Computed values

Crystal & Space group & Theory & Result \\
\hline
VGaCa$_2$O$_6$ & P2$_1$/c, No. 14 & r2SCAN meta-GGA & rms vibrational amplitude of calcium along a single axis at T = 0 K 0.049 angstrom; rms vibrational amplitude of gallium along a single axis at T = 0 K 0.036 angstrom; rms vibrational amplitude of vanadium along a single axis at T = 0 K 0.038 angstrom; rms vibrational amplitude of oxygen along a single axis at T = 0 K 0.056 angstrom \\
HgMg$_2$Te$_3$ & Cc, No. 9 & r²SCAN+rVV10 & rms vibrational amplitude of magnesium along a single axis at T = 0 K 0.064 angstrom; rms vibrational amplitude of mercury along a single axis at T = 0 K 0.048 angstrom; rms vibrational amplitude of tellurium along a single axis at T = 0 K 0.044 angstrom \\
AgCoCr4Se8 & F-43m & r2SCAN meta-GGA & rms vibrational amplitude of silver along a single axis at T = 0 K 0.043 angstrom; rms vibrational amplitude of cobalt along a single axis at T = 0 K 0.045 angstrom; rms vibrational amplitude of chromium along a single axis at T = 0 K 0.044 angstrom; rms vibrational amplitude of selenium along a single axis at T = 0 K 0.041 angstrom \\
FeTiAs & P$\bar{6}$2m, No. 189 & r2SCAN meta-GGA & rms vibrational amplitude of titanium along a single axis at T = 0 K 0.042 angstrom; rms vibrational amplitude of iron along a single axis at T = 0 K 0.042 angstrom; rms vibrational amplitude of arsenic along a single axis at T = 0 K 0.036 angstrom \\
Sr2LaBiO6 & R-3 & r2SCAN meta-GGA & rms vibrational amplitude of strontium along a single axis at T = 0 K 0.045 angstrom; rms vibrational amplitude of lanthanum along a single axis at T = 0 K 0.033 angstrom; rms vibrational amplitude of bismuth along a single axis at T = 0 K 0.027 angstrom; rms vibrational amplitude of oxygen along a single axis at T = 0 K 0.065 angstrom \\
Y3AlO6 & R-3 & r2SCAN meta-GGA & rms vibrational amplitude of yttrium along a single axis at T = 0 K 0.034 angstrom; rms vibrational amplitude of aluminum along a single axis at T = 0 K 0.044 angstrom; rms vibrational amplitude of oxygen along a single axis at T = 0 K 0.054 angstrom \\
Ga$_5$Pd & I4/mcm, No. 140 & r2SCAN meta-GGA & rms vibrational amplitude of palladium along a single axis at T = 0 K 0.038 angstrom; rms vibrational amplitude of gallium along a single axis at T = 0 K 0.050 angstrom \\
MnTeSe$_4$ & C2/m, No. 12 & r²SCAN+rVV10 & rms vibrational amplitude of manganese along a single axis at T = 0 K 0.045 angstrom; rms vibrational amplitude of tellurium along a single axis at T = 0 K 0.040 angstrom; rms vibrational amplitude of selenium along a single axis at T = 0 K 0.046 angstrom \\